Relaxed structures from a DFT study of interstitial Si in GaAlAs2 (P-4m2)

They can include metastable forms and reference structures, such as a clean host or a free molecule. Learned potentials proposed many of the starting structures, and made any amorphous part.

A periodic cell (Al12As24Ga12Si, charge -2), relaxed in DD-RSH-CAM:
49
Lattice="-4.0142 -8.0284 -5.6691 4.0142 -8.0284 5.6691 -8.0284 4.0142 5.6691" pbc="T T T"
Si -3.988 -8.762 -3.784
Al -2.066 -9.881 -2.857
Al -5.946 -6.066 -2.84
As -2.046 -4.06 -1.529
As -1.937 -11.891 -1.373
As -5.995 -4.018 -1.448
As -6.073 -8.011 -1.338
As -1.907 -7.984 -1.318
Ga -3.982 -11.987 -0.003
Ga 0.028 -11.962 0.041
Ga -3.981 -7.967 -0.005
Ga -8.007 -3.982 -0.016
Ga -3.979 -3.995 -0.009
Ga -8.039 -7.947 0.101
As 0.017 -13.975 1.35
As -3.972 -9.967 1.429
As 0.001 -6.121 1.399
As -3.99 -5.973 1.444
As -8.008 -1.983 1.422
As -3.951 -1.989 1.399
As 0.037 -10.033 1.478
As -8.058 -5.928 1.475
As 0.043 -3.225 1.888
Al -5.994 -9.947 2.787
Al -6.007 -5.961 2.836
Al -1.965 -5.915 2.848
Al 1.944 -5.828 2.842
Al -10.061 -2.095 2.787
Al -5.959 -1.995 2.805
Al -1.923 -1.926 2.792
Al -1.985 -9.996 2.867
Al 2.023 -10.003 2.871
As -5.939 -11.975 4.122
As 1.967 -7.909 4.134
As -6.003 -7.974 4.236
As -1.98 -7.959 4.239
As -5.954 0.023 4.184
As -5.978 -3.977 4.263
As -2.039 -3.926 4.304
Ga -8.044 -0.212 5.444
Ga -3.992 -8 5.666
Ga 0.047 -7.996 5.667
Ga -7.966 -4.075 5.733
Ga -3.997 -3.987 5.751
As -4.011 -6.021 7.137
As 0.066 -5.984 7.079
As -4.056 -1.952 7.149
Al -1.95 -5.995 8.459
Ga -4.004 -3.924 11.09

A periodic cell (Al12As24Ga12Si, charge -1, atomic moments summing to 0.4 μB), relaxed in r2SCAN with forces of up to 0.14 eV/Å left:
49
Lattice="-4.0142 -8.0284 -5.6691 4.0142 -8.0284 5.6691 -8.0284 4.0142 5.6691" pbc="T T T"
Al -6.043 -6.052 -2.801
Al -2.027 -6.071 -2.814
As -2.101 -8.117 -1.464
As -6.066 -8.078 -1.423
As -6.019 -4.017 -1.445
As -2.057 -4.039 -1.428
Ga -0.107 -8.089 -0.076
Ga -8.028 -4.001 -0.05
Ga -4.069 -8.072 0.002
Ga -4.043 -4.046 0.024
Ga -0.06 -4.049 0.004
As -0.081 -6.106 1.345
As -8.054 -5.995 1.341
As -0.062 -1.975 1.33
As -4.049 -6.063 1.428
As -8.044 -2.035 1.425
As -4.023 -2.038 1.443
As -0.019 -14.102 1.463
As -4.093 -10.012 1.507
As -0.021 -9.997 1.469
Al -10.099 -6.06 2.742
Al -2.034 -10.035 2.849
Al -6.078 -6.085 2.83
Al 1.925 -6.006 2.765
Al -6.052 -2.051 2.84
Al -6.115 -9.987 2.868
Al 1.978 -10.023 2.878
Al -2.026 -6.023 2.85
Al -2.003 -2.084 2.863
As -8.938 -8.034 3.799
Si 0.761 -4.015 3.78
As -6.045 -12.016 4.226
As 1.97 -7.968 4.224
As -6.137 -4.077 4.204
As -6.09 -0.043 4.247
As -5.869 -8.027 4.336
As -1.954 -8.035 4.257
As -2.19 -4.066 4.311
Ga -4.171 -4.069 5.649
Ga -3.906 -8.037 5.717
Ga 0.016 -8.046 5.699
Ga -4.07 -0.031 5.66
Ga -7.793 -8.026 5.871
Ga -0.199 -4.048 5.873
As -4.08 -2.076 7.036
As -4.055 -6.038 7.124
As -0.058 -6.088 7.193
Al -2.07 -6.039 8.559
Ga -4.055 -3.988 11.274
